{"formula": "hexagonal LaPt5", "sg": "P6/mmm", "xc": "DFT-PBE", "DOS within ~0.2 eV of E_F [states/eV per atom]": 0.754}
{"formula": "GeTe", "case": "sheet", "xc": "CHGNet 0.3.0 (machine-learned potential)", "remark": "doubtful", "average two-dimensional elastic modulus E_2D [N/m]": 29.15}